First-principles data

According to ΔSCF with r2SCAN, the C_B(-1,0) C_B(1,2) C_N(0,1) C_N(1,1) O_N(-1,1) Be_B(-1,1) defect complex in hBN under (+1, 0)% strain has a triplet-state energy of 2.04 eV.